With PBEsol ΔSCF on r2SCAN geometries, we obtain for C incorporated on the Al sublattice adjacent to C incorporated on the Al sublattice in α-Al₂O₃ (R-3c) (charge -2, atom: O with 1 C at 1.42 Å and 3 Al at 1.92 to 2.20 Å, 1.4 Å from the defect) (remark: such values missed their lab check) a core-level O 1s binding-energy shift (relative to the perfect crystal) of 1.05 eV.
Calculations on gaseous GeF2(OH)2 (name: difluorodihydroxygermane) with binary-encounter-Bethe (BEB) theory on Hartree-Fock orbitals with an ωB97M-V threshold (remark: not checked against measurements) yield a peak total electron-impact ionization cross section of 7.42 Å² and an electron energy at the peak of the ionization cross section of 108 eV.
Calculations on vacancy-assisted Ga migration in TiSi₂ (Fddd) (substituting for Si, as a complex with a vacant Si site, axes ordered a < b < c) with RPBE on r2SCAN geometries (remark: not checked against measurements; activation energies built on it missed their lab check) yield a migration barrier (within the (001) plane) of 0.65 eV, a upper bound on the migration barrier (in all three dimensions) of 0.77 eV and a top of the highest hop in which the guest moves (above the lowest guest-vacancy pair) of 0.62 eV.
With PBE0-D3(BJ)//ωB97X-D3(BJ), we obtain for the gas-phase dissociative ionization e⁻ + InH2(SiMe3) → InH(SiMe3)⁺ + H + 2 e⁻ (remark: not checked against measurements) a thermochemical threshold energy at 0 K of 8.50 eV.
Calculations on a recoiling N atom in Si3N4 (β-Si3N4 structure, off the threefold axes, bonded to 3 Si, 182-atom cell at 0 K, kicked along [-0.17 0.03 0.14 1], 56° from pointing at a bonded neighbour, on a line that passes 1.4 Å from the Si atom 1.0 Å ahead, one trajectory after a recoil of 20.6 eV) with r2SCAN molecular dynamics yield a potential energy over the perfect crystal's (at 26.14 fs) of 13.44 eV, a potential energy over the perfect crystal's (at 39.57 fs) of 15.58 eV, a potential energy over the perfect crystal's (at 59.74 fs) of 15.69 eV, a potential energy over the perfect crystal's (at 87.72 fs) of 16.23 eV, a potential energy over the perfect crystal's (at 129.63 fs) of 15.10 eV and a potential energy over the perfect crystal's (at 195.42 fs) of 13.94 eV.
Calculations on the reaction Ru(EtCp)2 → C14H17Ru* + H* (by C-H scission; Ru(EtCp)2 = bis(ethylcyclopentadienyl)ruthenium) at a full inhibitor layer of acetylacetone (enol) (bound by Hacac → C5H7O2* + ½ H2; 2.7 per nm²) on bare Co(0001) (1.47 nm² cell, gas at 10 Pa) with transition-state theory on optB88-vdW//r2SCAN+rVV10 (remark: not checked against measurements; the inhibitors move aside, over an unknown barrier; with estimated vibrations) yield a Arrhenius activation energy of the reaction from the adsorbed state (250 °C) of 2.64 eV, a log10 of the rate constant of the reaction from the adsorbed state in s⁻¹ (250 °C) of -12.3, a log10 of the reverse rate constant in s⁻¹ (250 °C) of -1.5 and a log10 of the reaction probability per collision (250 °C) of -22.5.
With RPBE//rev-vdW-DF2, we obtain for the reaction CH3C(C)CHC(C)CH2* → CH3C(C)CHC(C)CH* + H* on Ru(0001) an activation barrier from the adsorbed reactant of 0.83 eV.
With r2SCAN-D4//ωB97X-D3(BJ), we obtain for gaseous IrOF3 (name: trifluorooxoiridium) (remark: not checked against measurements; a ground state's spin is unsure) an adiabatic electron affinity of 3.95 eV and an anion vertical detachment energy of 4.09 eV.